First-principles data

compound & symmetry & functional & mean As–neighbor distance (5 nearest neighbors) [angstrom] \\
\hline
Bi₆SbAs₃Se₄ & P1 & DFT-PBEsol & 2.948 \\
Co₄Mg₂AsP₃ & Amm2 & DFT-PBEsol & 2.289 \\